Computed values

| formula | space group | system | method | remark | result |
|---|---|---|---|---|---|
| CuGe2As3(001) | Cc | - | RPBE | - | Ead of H using RPBE -0.42 eV; CH3 adsorption energy using the revised PBE functional of Hammer, Hansen and Nørskov 0.17 eV; energy of adsorption of H minus that of CH3 using the Hammer–Hansen–Nørskov revised PBE (RPBE) functional -0.59 eV |
| Co4Zr4Si7 | I4/mmm | - | RPBE | −0.82 eV and −0.84 eV on other faces | Ead of H using RPBE -1.065 eV |
| Zr5BN4 | I4/m | - | RPBE | - | Ead of H using RPBE -0.20 eV |
| CuYSi(10-12) | P6_3/mmc | - | RPBE | - | Ead of H using RPBE -0.851 eV |
| Ti4GeN2(10-11) | P6_3/mmc | slab: large | RPBE | - | Ead of H using RPBE -1.196 eV |
| MoPt2 | Immm | (110) surface | RPBE | - | Ead of H using RPBE -0.36 eV |
| Mo4GaS8(100) | F-43m | - | RPBE | - | Ead of H using RPBE 0.36 eV |
| Mo3RbTe3(10-10) | P6_3/m | - | RPBE | relaxed again to a volume 10% larger than its try's | Ead of H using RPBE 0.91 eV; OH adsorption energy using the revised PBE functional of Hammer, Hansen and Nørskov 0.078 eV; energy of adsorption of H minus that of OH using the Hammer–Hansen–Nørskov revised PBE (RPBE) functional 0.83 eV |
| Fe6SiB2(111) | Immm | - | RPBE | - | Ead of H using RPBE -0.569 eV |
| Tc2WSc(110) | Fm-3m | - | RPBE | - | Ead of H using RPBE -0.81 eV; Ead of S using RPBE -3.15 eV; difference in energy of adsorption (H minus S) at the GGA-RPBE level 2.34 eV |
| Ta2ZrC2(01-15) | R-3m | slab: large | RPBE | - | Ead of H using RPBE -1.23 eV; Ead of N using RPBE -2.29 eV; difference in energy of adsorption (H minus N) at the GGA-RPBE level 1.064 eV |
| AlZr3N(130) | Cmcm | - | RPBE | - | Ead of H using RPBE -1.07 eV |
| Ni2DySi2(103) | I4/mmm | - | RPBE | - | Ead of H using RPBE -0.27 eV; Ead of S using RPBE -1.97 eV; difference in energy of adsorption (H minus S) at the GGA-RPBE level 1.70 eV |
| Zr2SiAsPo2(001) | P-4m2 | - | RPBE | - | Ead of H using RPBE 0.702 eV; CO adsorption energy using the revised PBE functional of Hammer, Hansen and Nørskov -0.01 eV; energy of adsorption of H minus that of CO using the Hammer–Hansen–Nørskov revised PBE (RPBE) functional 0.71 eV |
| L12 GaFe3(111) | Pm-3m | - | RPBE | - | Ead of H using RPBE -0.87 eV; OH adsorption energy using the revised PBE functional of Hammer, Hansen and Nørskov -0.48 eV; energy of adsorption of H minus that of OH using the Hammer–Hansen–Nørskov revised PBE (RPBE) functional -0.39 eV |
| Ru2RaGe2(111) | Fddd | - | RPBE | - | Ead of H using RPBE -0.783 eV; CO adsorption energy using the revised PBE functional of Hammer, Hansen and Nørskov -2.30 eV; energy of adsorption of H minus that of CO using the Hammer–Hansen–Nørskov revised PBE (RPBE) functional 1.52 eV |
| Nb6RuPd | Pm-3 | - | RPBE | - | Ead of H using RPBE -0.75 eV; energy of adsorption of H minus that of OH using the Hammer–Hansen–Nørskov revised PBE (RPBE) functional 0.74 eV |
| BaAg9Zn2 | I41/amd | (210) surface | RPBE | relaxed again to a volume 8% larger than its try's | Ead of H using RPBE 0.078 eV; CO adsorption energy using the revised PBE functional of Hammer, Hansen and Nørskov -0.13 eV; energy of adsorption of H minus that of CO using the Hammer–Hansen–Nørskov revised PBE (RPBE) functional 0.21 eV |
| CuGdGe(10-12) | P6_3/mmc | - | RPBE | - | Ead of H using RPBE -0.80 eV; Ead of S using RPBE -2.56 eV; difference in energy of adsorption (H minus S) at the GGA-RPBE level 1.76 eV |
| rock-salt strontium telluride(100) | - | - | RPBE | - | Ead of H using RPBE 1.76 eV |
| Mg2Co5B4 | Fmmm | (010) surface | RPBE | - | Ead of H using RPBE -0.67 eV; Ead of S using RPBE -2.497 eV; difference in energy of adsorption (H minus S) at the GGA-RPBE level 1.83 eV |
| Ba6Rh | Pnma | (010) surface | RPBE | - | Ead of H using RPBE -0.48 eV; CH3 adsorption energy using the revised PBE functional of Hammer, Hansen and Nørskov 0.51 eV; energy of adsorption of H minus that of CH3 using the Hammer–Hansen–Nørskov revised PBE (RPBE) functional -0.99 eV |
| TiZrSi2(120) | Pmn2_1 | - | RPBE | - | Ead of H using RPBE -0.077 eV |
| Rb3Tl3Bi2 | Cmcm | (010) surface | RPBE | relaxed again to a c axis 6% longer than its try's | Ead of H using RPBE 0.34 eV |